Task: estimate the RPBE on rescaled rev-vdW-DF2 geometries result for Ta in place of one Si atom in the top plane of the Si/Ti-terminated C54-TiSi2(131) surface (axes a < b < c) (remark: the same calculation in rev-vdW-DF2 missed its lab check on pure metals).
Answer: substitution energy of Ta for Si relative to bulk Ta and bulk Si 1.70 eV and ΔE_seg (this site minus the equivalent site at 4.6 Å depth) 0.18 eV